DFT results

crystal; space group; theory; N(EF) [per eV per atom]
Ga₃PdSr₃Ge₂; No. 189; r2SCAN meta-GGA; 0.43
Ag₆Ca₂Ba; No. 191; r2SCAN meta-GGA; 0.40
Ni₂USi₂; No. 139; r2SCAN meta-GGA; 0.56
Ca2NiCuP2; P-6m2; r2SCAN meta-GGA; 0.28
Au₂CuTe₄; No. 12; r2SCAN meta-GGA; 0.46
Ga₂Fe₅Mn₅; No. 12; r2SCAN meta-GGA; 0.52
Ga₁₂NiY₄; No. 229; r2SCAN meta-GGA; 0.17
BiTeO₄; No. 15; r2SCAN meta-GGA; 0.15
CoFeV₆; No. 123; r2SCAN meta-GGA; 0.53
Fe4Pt15Cu; P4/mmm; r2SCAN meta-GGA; 0.78
Y₅SbSe₅; No. 12; r²SCAN+rVV10; 0.30
In₃MgLa₁₂; No. 123; r2SCAN meta-GGA; 1.19
Mn₂TaZr; No. 123; r2SCAN meta-GGA; 0.56
In₂Ba₃; No. 15; r2SCAN meta-GGA; 0.68
TaNb2B6; P6/mmm; r2SCAN meta-GGA; 0.35
GaRh₂Y₆; No. 71; r2SCAN meta-GGA; 0.69